DFT results

| Formula | Symmetry | Case | Theory | Remark | Result |
|---|---|---|---|---|---|
| o-hafnium oxide | Pca2_1 | vacancy on the Hf sublattice (V_Hf), total magnetization (μB): 0 for q = -2, 1 for q = -3, metastable minimum for q = -3 | HISS | a lower electronic state was found; one charge is never the lowest (negative U); from an extrapolated curve; such values missed their lab check | relaxation energy (charge -3, from the geometry of charge -2) 5.16 eV |
| quartz (silica) | P3_221 | vacancy on the Si sublattice (V_Si), total magnetization (μB): 1 for q = -1, 0 for q = -2, metastable minimum for q = -2 | HISS | one charge is never the lowest (negative U); such values missed their lab check | relaxation energy (charge -1, from the geometry of charge -2) 1.47 eV; relaxation energy (charge -2, from the geometry of charge -1) 1.54 eV |
| β-silicon nitride | - | Re dopant on a Si site (Re_Si), N↑ − N↓ equivalent to 2 μB at q = +1 and 1 μB at q = 0 | HSE06 hybrid DFT | such values missed their lab check | relaxation energy (charge +1, from the geometry of charge 0) 0.63 eV; Huang Rhys factor (charge +1, from the geometry of charge 0) 14; effective phonon energy (charge +1, along the +1/0 configuration coordinate) 35 meV; relaxation energy (charge 0, from the geometry of charge +1) 0.62 eV; Huang Rhys factor (charge 0, from the geometry of charge +1) 13; effective phonon energy (charge 0, along the +1/0 configuration coordinate) 35 meV |
| alpha-Al2O3 | R-3c | interstitial Au, net spin 1 μB at charge 0 and 0 μB at charge -1 | HISS | one charge is never the lowest (negative U); such values missed their lab check | relaxation energy (charge 0, from the geometry of charge -1) 1.87 eV; relaxation energy (charge -1, from the geometry of charge 0) 1.65 eV |
| 4H-silicon carbide | - | Mo interstitial (Mo_i), N↑ − N↓ equivalent to 3 μB at q = +3 and 2 μB at q = +2 | HSE06 hybrid DFT | the spin is unsure; such values missed their lab check | relaxation energy (charge +3, from the geometry of charge +2) 0.33 eV; Huang Rhys factor (charge +3, from the geometry of charge +2) 5.9; effective phonon energy (charge +3, along the +3/+2 configuration coordinate) 48 meV; relaxation energy (charge +2, from the geometry of charge +3) 0.34 eV; Huang Rhys factor (charge +2, from the geometry of charge +3) 5.9; effective phonon energy (charge +2, along the +3/+2 configuration coordinate) 49 meV |
| silicon | - | Ge interstitial (Ge_i), N↑ − N↓ equivalent to 0 μB at q = 0 and 1 μB at q = -1 | r2SCAN meta-GGA | one charge would lose its carrier to a band; such values missed their lab check | relaxation energy (charge 0, from the geometry of charge -1) 0.05 eV; Huang Rhys factor (charge 0, from the geometry of charge -1) 2.7; effective phonon energy (charge 0, along the 0/-1 configuration coordinate) 19 meV; relaxation energy (charge -1, from the geometry of charge 0) 0.05 eV; Huang Rhys factor (charge -1, from the geometry of charge 0) 2.6; effective phonon energy (charge -1, along the 0/-1 configuration coordinate) 18 meV |
| wurtzite GaN | P63mc | K on Ga's site, net spin 2 μB at charge 0 and 1 μB at charge -1 | HSE06 hybrid DFT | the spin is unsure; such values missed their lab check | relaxation energy (charge 0, from the geometry of charge -1) 0.58 eV; Huang Rhys factor (charge 0, from the geometry of charge -1) 16; effective phonon energy (charge 0, along the 0/-1 configuration coordinate) 30 meV; relaxation energy (charge -1, from the geometry of charge 0) 0.62 eV; Huang Rhys factor (charge -1, from the geometry of charge 0) 16; effective phonon energy (charge -1, along the 0/-1 configuration coordinate) 32 meV |